- dehydrated a-SiO2 (strained, exposed Si sites, 1.4 free OH nm⁻²), C atom (bonded to 3 H and Hf) of intact adsorbed HfCp2Me2, 0.69 nm⁻² coverage: HSE06 ΔSCF on r2SCAN+rVV10 geometries (remark: not checked against measurements; one small patch, and a learned potential made the glass; the surface is metastable, as it has a lower form; partly dissociated, with a bond stretched by over 18%; at best metastable, as a reacted form is lower) core-level C 1s binding-energy shift (relative to C bonded to 3 H and Hf in gaseous HfCp2Me2) 1.62 eV
- hydroxylated α-Al2O3(0001) (15.3 bridging OH/nm²), C atom (in a molecule with no bond to the surface; bonded to H and 2 C; one of 4 alike) of intact adsorbed benzotriazole, 0.73 nm⁻² coverage: HSE06 ΔSCF on r2SCAN+rVV10 geometries (remark: not checked against measurements) core-level C 1s binding-energy shift (relative to C bonded to H and 2 C in gaseous benzotriazole, a mean over 4 such atoms) -1.07 eV